Computed values

NiCo2 in P-3m1 was studied in LDA, where its theoretical VBM–CBM gap equals 0.0 eV.